First-principles data

Ti8Co2Bi (#12) by r2SCAN meta-GGA → ρ × λ (worst axis) 32.8 ×10⁻¹⁶ Ω m²